First-principles data

At the r2SCAN+rVV10 level, LaGa2Br5 (space group C2/c) shows a theoretical minimum direct energy gap of 2.58 eV.
At the r²SCAN level, Hf2PuCa3N6 (space group #12) shows a theoretical minimum direct energy gap of 0.36 eV and a theoretical band gap including spin-orbit coupling of 0.22 eV.
According to HSE, VHfAgO5 (space group #15) has a theoretical minimum direct energy gap of 3.58 eV, a theoretical band gap including spin-orbit coupling of 3.44 eV and a theoretical lowest direct bandgap including spin-orbit interaction of 3.53 eV.
At the HSE level, PbSr2I6 (space group #12) shows a theoretical minimum direct energy gap of 3.74 eV, a theoretical band gap including spin-orbit coupling of 2.95 eV and a theoretical lowest direct bandgap including spin-orbit interaction of 3.03 eV.
According to HSE, Fr3Sb2Br9 (space group #164) has a theoretical minimum direct energy gap of 2.42 eV, a theoretical band gap including spin-orbit coupling of 2.27 eV and a theoretical lowest direct bandgap including spin-orbit interaction of 2.31 eV.
According to HSE, MoCrK2N4 (space group #1) has a theoretical minimum direct energy gap of 1.60 eV.
At the HSE level, alpha-lithium uranyl phosphate (space group #2) shows a theoretical minimum direct energy gap of 4.33 eV, a theoretical band gap including spin-orbit coupling of 4.10 eV and a theoretical lowest direct bandgap including spin-orbit interaction of 4.10 eV.
At the HSE level, Pd3Ta2S8 (space group #55) shows a theoretical minimum direct energy gap of 1.64 eV, a theoretical band gap including spin-orbit coupling of 1.54 eV and a theoretical lowest direct bandgap including spin-orbit interaction of 1.63 eV.